[DFT (r2SCAN)] Ga2O3 in the amorphous phase, O atom (bonded to 2 Ga; to 3 Ga without the defect; 1.86 Å from the defect) at interstitial H (charge -1; as a hydroxyl; nearest metals Ga at 2.5 Å, Ga at 2.5 Å, Ga at 2.8 Å, Ga at 2.9 Å and Ga at 3.1 Å) (remark: not checked against measurements; a learned potential made the glass; metals trap two of the electrons; without the cell's charged background, about 0.2 eV higher per unit of positive charge; with the core hole its sign may differ): initial-state O 1s binding-energy shift (relative to its element's mean in the defect-free film) = -0.80 eV, initial-state O 1s binding-energy shift (relative to the same atom without the defect) = -1.17 eV
[DFT (r2SCAN)] indium zinc oxide (amorphous, 1 In per 1 Zn), O atom (bonded to 3 In and 1 Zn; 3.72 Å from the defect) at interstitial H (charge -1; as H on metal; nearest metals Zn at 1.7 Å, Zn at 1.7 Å, Zn at 2.1 Å, In at 3.4 Å and Zn at 3.5 Å) (remark: not checked against measurements; a learned potential made the glass; usually not the lowest form at this charge; includes a lasting rearrangement of the glass; without the cell's charged background, about 0.2 eV higher per unit of positive charge; with the core hole its sign may differ): initial-state O 1s binding-energy shift (relative to its element's mean in the defect-free film) = -0.31 eV, initial-state O 1s binding-energy shift (relative to the same atom without the defect) = 0.06 eV
[DFT (r2SCAN)] amorphous In-Ga oxide (In:Ga = 1:1), O atom (bonded to 2 In and 2 Ga; to 2 In and 1 Ga without the defect; 3.86 Å from the defect) at an O vacancy holding two H (charge +2; as one H on metal and a hydroxyl; the missing O was bonded to 3 Ga; nearest metals Ga at 1.9 Å, Ga at 2.0 Å, Ga at 2.4 Å, In at 3.3 Å and Ga at 3.3 Å) (remark: not checked against measurements; a learned potential made the glass; without the cell's charged background, about 0.2 eV higher per unit of positive charge; with the core hole its sign may differ): initial-state O 1s binding-energy shift (relative to its element's mean in the defect-free film) = -0.16 eV, initial-state O 1s binding-energy shift (relative to the same atom without the defect) = 0.34 eV
[DFT (r2SCAN)] amorphous In-Zn oxide (In:Zn = 1:2), O atom (bonded to 1 In and 3 Zn; 2.50 Å from the defect) at an O vacancy (charge 0; the missing O was bonded to 5 Zn; nearest metals Zn at 1.7 Å, Zn at 1.8 Å, Zn at 2.0 Å, Zn at 2.1 Å and Zn at 2.5 Å) (remark: not checked against measurements; a learned potential made the glass; it may ionize in a larger cell; with the core hole its sign may differ): initial-state O 1s binding-energy shift (relative to its element's mean in the defect-free film) = 0.05 eV, initial-state O 1s binding-energy shift (relative to the same atom without the defect) = 0.24 eV
[DFT (r2SCAN)] amorphous In-Zn oxide (In:Zn = 1:3), O atom (bonded to 2 In and 2 Zn; 3.80 Å from the defect) at an O vacancy holding one H (charge -1; as H on metal; the missing O was bonded to 1 In and 3 Zn; nearest metals Zn at 1.9 Å, Zn at 2.0 Å, Zn at 2.1 Å, In at 2.2 Å and Zn at 3.1 Å) (remark: not checked against measurements; a learned potential made the glass; it may ionize in a larger cell; metals trap two of the electrons, and in HSE06 such forms are almost never as stable as charge +1; without the cell's charged background, about 0.2 eV higher per unit of positive charge; with the core hole its sign may differ): initial-state O 1s binding-energy shift (relative to its element's mean in the defect-free film) = -0.42 eV, initial-state O 1s binding-energy shift (relative to the same atom without the defect) = -0.08 eV
[DFT (r2SCAN)] gallium zinc oxide (amorphous, 5 Ga per 1 Zn), O atom (bonded to 2 Ga and 1 Zn; 2.59 Å from the defect) at an O vacancy with one H 2.1 Å away (charge -1; as H on metal; the missing O was bonded to 3 Ga; the metals nearest to the vacant site are Ga at 1.5 Å, Ga at 1.7 Å, Ga at 2.5 Å, Ga at 3.5 Å and Zn at 3.5 Å) (remark: not checked against measurements; a learned potential made the glass; metals trap two of the electrons; without the cell's charged background, about 0.2 eV higher per unit of positive charge; with the core hole its sign may differ): initial-state O 1s binding-energy shift (relative to its element's mean in the defect-free film) = -0.31 eV, initial-state O 1s binding-energy shift (relative to the same atom without the defect) = -0.11 eV
[DFT (r2SCAN)] indium gallium oxide (amorphous, 2 In per 1 Ga), O atom (bonded to 4 In; 2.96 Å from the defect) at an O vacancy holding two H (charge +2; as one H on metal and a hydroxyl; the missing O was bonded to 1 In and 2 Ga; nearest metals Ga at 2.0 Å, Ga at 2.1 Å, In at 2.4 Å, In at 3.0 Å and Ga at 3.7 Å) (remark: not checked against measurements; a learned potential made the glass; without the cell's charged background, about 0.2 eV higher per unit of positive charge; with the core hole its sign may differ): initial-state O 1s binding-energy shift (relative to its element's mean in the defect-free film) = 0.12 eV, initial-state O 1s binding-energy shift (relative to the same atom without the defect) = 0.14 eV
[DFT (r2SCAN)] amorphous InGaZnO_x (In/Ga/Zn molar ratio 1/3/2), O atom (bonded to 1 In, 2 Ga and 1 Zn; to 1 In, 1 Ga and 1 Zn without the defect; 3.70 Å from the defect) at an O vacancy holding one H (charge -1; as H on metal; the missing O was bonded to 2 Ga and 2 Zn; nearest metals Ga at 1.8 Å, Zn at 2.2 Å, Ga at 2.4 Å, Zn at 3.3 Å and Ga at 3.6 Å) (remark: not checked against measurements; a learned potential made the glass; metals trap two of the electrons, and in HSE06 such forms are almost never as stable as charge +1; without the cell's charged background, about 0.2 eV higher per unit of positive charge; with the core hole its sign may differ): initial-state O 1s binding-energy shift (relative to its element's mean in the defect-free film) = 0.17 eV, initial-state O 1s binding-energy shift (relative to the same atom without the defect) = 0.28 eV
[DFT (r2SCAN)] indium gallium oxide (amorphous, 3 In per 1 Ga), O atom (bonded to 2 In and 1 Ga; 2.83 Å from the defect) at interstitial H (charge +1; as a hydroxyl; nearest metals In at 2.7 Å, In at 2.7 Å, In at 2.8 Å, Ga at 3.1 Å and In at 3.5 Å) (remark: not checked against measurements; a learned potential made the glass; without the cell's charged background, about 0.2 eV higher per unit of positive charge; with the core hole its sign may differ): initial-state O 1s binding-energy shift (relative to its element's mean in the defect-free film) = -0.07 eV, initial-state O 1s binding-energy shift (relative to the same atom without the defect) = 0.09 eV
[DFT (r2SCAN)] indium zinc oxide (amorphous, 5 In per 1 Zn), O atom (bonded to 3 In and 1 Zn; 3.52 Å from the defect) at interstitial H (charge +1; as a hydroxyl; nearest metals Zn at 2.5 Å, In at 2.6 Å, In at 2.6 Å, In at 3.0 Å and Zn at 3.2 Å) (remark: not checked against measurements; a learned potential made the glass; without the cell's charged background, about 0.2 eV higher per unit of positive charge; with the core hole its sign may differ): initial-state O 1s binding-energy shift (relative to its element's mean in the defect-free film) = 0.35 eV, initial-state O 1s binding-energy shift (relative to the same atom without the defect) = 0.03 eV
[DFT (r2SCAN)] amorphous InGaZnO_x (In/Ga/Zn molar ratio 5/1/3), O atom (bonded to 1 In, 1 Ga and 1 Zn; 2.69 Å from the defect) at an O vacancy (charge +2; the missing O was bonded to 1 In, 1 Ga and 1 Zn; nearest metals Ga at 1.8 Å, Zn at 2.1 Å, In at 2.4 Å, Zn at 3.3 Å and In at 3.4 Å) (remark: not checked against measurements; a learned potential made the glass; without the cell's charged background, about 0.2 eV higher per unit of positive charge; with the core hole its sign may differ): initial-state O 1s binding-energy shift (relative to its element's mean in the defect-free film) = -0.20 eV, initial-state O 1s binding-energy shift (relative to the same atom without the defect) = 0.04 eV
[DFT (r2SCAN)] gallium zinc oxide (amorphous, 2 Ga per 1 Zn), O atom (neighbours Ga at 1.82 Å (which has 4 O), Ga at 1.83 Å (4 O), Zn at 2.02 Å (4 O); 2.28 Å from the defect) at an O vacancy (charge +2; the missing O was bonded to 3 Ga; nearest metals Ga at 2.3 Å, Ga at 2.4 Å, Ga at 2.7 Å, Zn at 2.9 Å and Ga at 3.1 Å) (remark: not checked against measurements; a learned potential made the glass; includes a lasting rearrangement of the glass; without the cell's charged background, about 0.2 eV higher per unit of positive charge; with the core hole its sign may differ): initial-state O 1s binding-energy shift (relative to its element's mean in the defect-free film) = 0.52 eV, initial-state O 1s binding-energy shift (relative to the same atom without the defect) = 0.65 eV
[DFT (r2SCAN)] amorphous InGaZnO_x (In/Ga/Zn molar ratio 2/3/1), O atom (bonded to 1 In, 1 Ga and 1 Zn; 2.77 Å from the defect) at an O vacancy holding one H (charge +1; as H on metal; the missing O was bonded to 1 In, 1 Ga and 1 Zn; nearest metals In at 1.7 Å, Zn at 2.1 Å, Ga at 2.4 Å, In at 3.2 Å and In at 3.4 Å) (remark: not checked against measurements; a learned potential made the glass; includes a lasting rearrangement of the glass; without the cell's charged background, about 0.2 eV higher per unit of positive charge; with the core hole its sign may differ): initial-state O 1s binding-energy shift (relative to its element's mean in the defect-free film) = -0.60 eV, initial-state O 1s binding-energy shift (relative to the same atom without the defect) = -0.15 eV
[DFT (r2SCAN)] amorphous In-Ga-Zn oxide (In:Ga:Zn = 5:1:6), O atom (bonded to 1 In and 3 Zn; 3.18 Å from the defect) at an O vacancy with one H 2.5 Å away (charge -1; as H on metal; the missing O was bonded to 3 In; the metals nearest to the vacant site are In at 1.9 Å, In at 2.2 Å, In at 2.4 Å, In at 2.5 Å and Ga at 3.6 Å) (remark: not checked against measurements; a learned potential made the glass; it may ionize in a larger cell; metals trap two of the electrons, and in HSE06 such forms are almost never as stable as charge +1; includes a lasting rearrangement of the glass; without the cell's charged background, about 0.2 eV higher per unit of positive charge; with the core hole its sign may differ): initial-state O 1s binding-energy shift (relative to its element's mean in the defect-free film) = 0.14 eV, initial-state O 1s binding-energy shift (relative to the same atom without the defect) = 0.17 eV
[DFT (r2SCAN)] amorphous Ga-Zn oxide (Ga:Zn = 1:2), O atom (bonded to 1 Ga and 3 Zn; 3.15 Å from the defect) at interstitial H (charge +1; as a hydroxyl; nearest metals Zn at 2.3 Å, Zn at 2.4 Å, Ga at 2.5 Å, Zn at 2.8 Å and Zn at 3.0 Å) (remark: not checked against measurements; a learned potential made the glass; without the cell's charged background, about 0.2 eV higher per unit of positive charge; with the core hole its sign may differ): initial-state O 1s binding-energy shift (relative to its element's mean in the defect-free film) = 0.01 eV, initial-state O 1s binding-energy shift (relative to the same atom without the defect) = -0.03 eV
[DFT (r2SCAN)] amorphous In-Ga-Zn oxide (In:Ga:Zn = 1:4:1), O atom (bonded to 3 Ga and 1 Zn; to 2 Ga and 1 Zn without the defect; 3.34 Å from the defect) at interstitial H (charge -1; as a hydroxyl; nearest metals Ga at 2.5 Å, Zn at 2.5 Å, Ga at 2.5 Å, Ga at 2.5 Å and Ga at 2.7 Å) (remark: not checked against measurements; a learned potential made the glass; metals trap two of the electrons, and in HSE06 such forms are almost never as stable as charge +1; includes a lasting rearrangement of the glass; without the cell's charged background, about 0.2 eV higher per unit of positive charge; with the core hole its sign may differ): initial-state O 1s binding-energy shift (relative to its element's mean in the defect-free film) = 0.13 eV, initial-state O 1s binding-energy shift (relative to the same atom without the defect) = -0.46 eV
[DFT (r2SCAN)] indium gallium oxide (amorphous, 1 In per 5 Ga), O atom (bonded to 1 In and 2 Ga; 3.18 Å from the defect) at an O vacancy (charge +2; the missing O was bonded to 2 In and 2 Ga; nearest metals Ga at 1.7 Å, Ga at 2.2 Å, In at 2.5 Å, In at 2.9 Å and Ga at 3.1 Å) (remark: not checked against measurements; a learned potential made the glass; includes a lasting rearrangement of the glass; without the cell's charged background, about 0.2 eV higher per unit of positive charge; with the core hole its sign may differ): initial-state O 1s binding-energy shift (relative to its element's mean in the defect-free film) = -0.03 eV, initial-state O 1s binding-energy shift (relative to the same atom without the defect) = 0.07 eV
[DFT (r2SCAN)] amorphous InGaZnO_x (In/Ga/Zn molar ratio 3/2/1), O atom (bonded to 1 In, 1 Ga and 2 Zn; 3.88 Å from the defect) at interstitial H (charge +1; as a hydroxyl; nearest metals In at 2.5 Å, Zn at 2.5 Å, Zn at 2.8 Å, In at 2.9 Å and In at 3.0 Å) (remark: not checked against measurements; a learned potential made the glass; without the cell's charged background, about 0.2 eV higher per unit of positive charge; with the core hole its sign may differ): initial-state O 1s binding-energy shift (relative to its element's mean in the defect-free film) = 0.53 eV, initial-state O 1s binding-energy shift (relative to the same atom without the defect) = 0.19 eV
[DFT (r2SCAN)] amorphous In-Zn oxide (In:Zn = 1:5), O atom (bonded to 1 In and 3 Zn; 3.77 Å from the defect) at interstitial H (charge -1; as a hydroxyl; nearest metals Zn at 2.3 Å, Zn at 2.3 Å, Zn at 2.5 Å, Zn at 2.5 Å and In at 2.6 Å) (remark: not checked against measurements; a learned potential made the glass; it may ionize in a larger cell; metals trap two of the electrons, and in HSE06 such forms are almost never as stable as charge +1; without the cell's charged background, about 0.2 eV higher per unit of positive charge; with the core hole its sign may differ): initial-state O 1s binding-energy shift (relative to its element's mean in the defect-free film) = 0.44 eV, initial-state O 1s binding-energy shift (relative to the same atom without the defect) = 0.18 eV
[DFT (r2SCAN)] indium gallium oxide (amorphous, 1 In per 2 Ga), O atom (bonded to 1 In and 3 Ga; 2.51 Å from the defect) at an O vacancy with one H 2.7 Å away (charge -1; as H on metal; the missing O was bonded to 1 In and 2 Ga; the metals nearest to the vacant site are Ga at 0.8 Å, In at 2.3 Å, Ga at 2.8 Å, Ga at 3.2 Å and Ga at 3.5 Å) (remark: not checked against measurements; a learned potential made the glass; metals trap two of the electrons, and in HSE06 such forms are almost never as stable as charge +1; without the cell's charged background, about 0.2 eV higher per unit of positive charge; with the core hole its sign may differ): initial-state O 1s binding-energy shift (relative to its element's mean in the defect-free film) = 0.14 eV, initial-state O 1s binding-energy shift (relative to the same atom without the defect) = 0.08 eV
[DFT (r2SCAN)] amorphous Ga-Zn oxide (Ga:Zn = 1:5), O atom (neighbours Ga at 1.90 Å (which has 4 O), Zn at 1.96 Å (4 O), Zn at 1.98 Å (4 O), Zn at 2.36 Å (5 O)), defect-free, quenched sample 4 (remark: not checked against measurements; a learned potential made the glass): initial-state O 1s binding-energy shift (relative to its element's mean in the defect-free film) = 0.36 eV
[DFT (r2SCAN)] amorphous In2O3, O atom (bonded to 4 In; 3.52 Å from the defect) at two interstitial H from a split H2 (charge 0; as one H on metal and a hydroxyl; the metals nearest to either H are In at 1.9 Å, In at 2.1 Å, In at 2.6 Å, In at 2.6 Å and In at 3.1 Å) (remark: not checked against measurements; a learned potential made the glass; includes a lasting rearrangement of the glass; with the core hole its sign may differ): initial-state O 1s binding-energy shift (relative to its element's mean in the defect-free film) = 0.13 eV, initial-state O 1s binding-energy shift (relative to the same atom without the defect) = -0.10 eV
[DFT (r2SCAN)] amorphous InGaZnO_x (In/Ga/Zn molar ratio 2/1/1), O atom (bonded to 3 In and 1 Zn; 3.25 Å from the defect) at an O vacancy (charge 0; the missing O was bonded to 3 In and 1 Zn; nearest metals Zn at 1.5 Å, In at 2.1 Å, In at 2.1 Å, In at 2.6 Å and In at 3.5 Å) (remark: not checked against measurements; a learned potential made the glass; it may ionize in a larger cell; with the core hole its sign may differ): initial-state O 1s binding-energy shift (relative to its element's mean in the defect-free film) = -0.15 eV, initial-state O 1s binding-energy shift (relative to the same atom without the defect) = -0.03 eV
[DFT (r2SCAN)] gallium zinc oxide (amorphous, 1 Ga per 1 Zn), O atom (bonded to 2 Ga and 1 Zn; 3.39 Å from the defect) at an O vacancy (charge +2; the missing O was bonded to 2 Ga and 1 Zn; nearest metals Ga at 2.7 Å, Ga at 3.2 Å, Ga at 3.3 Å, Zn at 3.4 Å and Ga at 3.5 Å) (remark: not checked against measurements; a learned potential made the glass; includes a lasting rearrangement of the glass; without the cell's charged background, about 0.2 eV higher per unit of positive charge; with the core hole its sign may differ): initial-state O 1s binding-energy shift (relative to its element's mean in the defect-free film) = -0.40 eV, initial-state O 1s binding-energy shift (relative to the same atom without the defect) = -0.12 eV
[DFT (r2SCAN)] amorphous InGaZnO_x (In/Ga/Zn molar ratio 2/1/3), O atom (bonded to 1 In and 3 Zn; 2.90 Å from the defect) at two interstitial H from a split H2 (charge 0; as one H on metal and a hydroxyl; the metals nearest to either H are Zn at 1.7 Å, Zn at 1.8 Å, Zn at 2.2 Å, In at 2.6 Å and In at 2.8 Å) (remark: not checked against measurements; a learned potential made the glass; with the core hole its sign may differ): initial-state O 1s binding-energy shift (relative to its element's mean in the defect-free film) = -0.03 eV, initial-state O 1s binding-energy shift (relative to the same atom without the defect) = -0.01 eV
[DFT (r2SCAN)] amorphous InGaZnO_x (In/Ga/Zn molar ratio 1/2/1), O atom (bonded to 1 In, 1 Ga and 2 Zn; 3.62 Å from the defect) at an O vacancy holding one H (charge -1; as H on metal; the missing O was bonded to 2 Ga and 1 Zn; nearest metals Ga at 1.4 Å, Ga at 2.1 Å, Zn at 2.6 Å, Ga at 2.9 Å and Ga at 3.1 Å) (remark: not checked against measurements; a learned potential made the glass; it may ionize in a larger cell; metals trap two of the electrons, and in HSE06 such forms are almost never as stable as charge +1; without the cell's charged background, about 0.2 eV higher per unit of positive charge; with the core hole its sign may differ): initial-state O 1s binding-energy shift (relative to its element's mean in the defect-free film) = -0.05 eV, initial-state O 1s binding-energy shift (relative to the same atom without the defect) = 0.06 eV
[DFT (r2SCAN)] amorphous In-Ga-Zn oxide (In:Ga:Zn = 1:1:4), O atom (bonded to 1 Ga and 2 Zn; 2.65 Å from the defect) at an O vacancy holding two H (charge 0; as two H on metals; the missing O was bonded to 2 In and 2 Zn; nearest metals In at 2.0 Å, Zn at 2.1 Å, Zn at 2.2 Å, In at 2.9 Å and Ga at 3.1 Å) (remark: not checked against measurements; a learned potential made the glass; with the core hole its sign may differ): initial-state O 1s binding-energy shift (relative to its element's mean in the defect-free film) = -0.11 eV, initial-state O 1s binding-energy shift (relative to the same atom without the defect) = 0.12 eV
[DFT (r2SCAN)] amorphous InGaZnO_x (In/Ga/Zn molar ratio 1/3/6), O atom (bonded to 2 Ga and 1 Zn; 3.27 Å from the defect) at an O vacancy (charge +2; the missing O was bonded to 1 Ga and 3 Zn; nearest metals Zn at 2.2 Å, Ga at 2.3 Å, Zn at 2.5 Å, Zn at 2.6 Å and Ga at 3.1 Å) (remark: not checked against measurements; a learned potential made the glass; includes a lasting rearrangement of the glass; without the cell's charged background, about 0.2 eV higher per unit of positive charge; with the core hole its sign may differ): initial-state O 1s binding-energy shift (relative to its element's mean in the defect-free film) = 0.16 eV, initial-state O 1s binding-energy shift (relative to the same atom without the defect) = 0.30 eV
[DFT (r2SCAN)] amorphous InGaZnO_x (In/Ga/Zn molar ratio 1/1/2), O atom (bonded to 4 Zn; 3.08 Å from the defect) at an O vacancy (charge 0; the missing O was bonded to 2 Ga and 1 Zn; nearest metals Ga at 1.5 Å, Ga at 1.7 Å, Zn at 2.0 Å, Zn at 3.5 Å and Ga at 3.6 Å) (remark: not checked against measurements; a learned potential made the glass; with the core hole its sign may differ): initial-state O 1s binding-energy shift (relative to its element's mean in the defect-free film) = 0.15 eV, initial-state O 1s binding-energy shift (relative to the same atom without the defect) = 0.14 eV
[DFT (r2SCAN)] InGaZnO4 in the amorphous phase, O atom (bonded to 2 In and 1 Ga; 3.34 Å from the defect) at an O vacancy with one H 3.4 Å away (charge -1; as H on metal; the missing O was bonded to 3 In and 1 Ga; the metals nearest to the vacant site are Ga at 1.5 Å, Zn at 1.9 Å, Ga at 2.2 Å, Zn at 3.2 Å and Ga at 3.3 Å) (remark: not checked against measurements; a learned potential made the glass; metals trap two of the electrons, and in HSE06 such forms are almost never as stable as charge +1; without the cell's charged background, about 0.2 eV higher per unit of positive charge; with the core hole its sign may differ): initial-state O 1s binding-energy shift (relative to its element's mean in the defect-free film) = -0.01 eV, initial-state O 1s binding-energy shift (relative to the same atom without the defect) = -0.18 eV
[DFT (r2SCAN)] amorphous In-Ga-Zn oxide (In:Ga:Zn = 10:1:1), O atom (neighbours In at 2.15 Å (which has 5 O), In at 2.23 Å (5 O), In at 2.29 Å (6 O), In at 2.33 Å (5 O)), defect-free, quenched sample 6 (remark: not checked against measurements; a learned potential made the glass): initial-state O 1s binding-energy shift (relative to its element's mean in the defect-free film) = 0.34 eV
[DFT (r2SCAN)] amorphous InGaZnO_x (In/Ga/Zn molar ratio 2/1/2), O atom (bonded to 1 In, 2 Ga and 1 Zn; to 1 In, 1 Ga and 1 Zn without the defect; 3.19 Å from the defect) at an O vacancy with one H 2.9 Å away (charge -1; as H on metal; the missing O was bonded to 2 Ga and 1 Zn; the metals nearest to the vacant site are In at 2.1 Å, In at 2.1 Å, Zn at 2.2 Å, Zn at 3.3 Å and Ga at 3.4 Å) (remark: not checked against measurements; a learned potential made the glass; it may ionize in a larger cell; metals trap two of the electrons, and in HSE06 such forms are almost never as stable as charge +1; includes a lasting rearrangement of the glass; without the cell's charged background, about 0.2 eV higher per unit of positive charge; with the core hole its sign may differ): initial-state O 1s binding-energy shift (relative to its element's mean in the defect-free film) = 0.72 eV, initial-state O 1s binding-energy shift (relative to the same atom without the defect) = 0.99 eV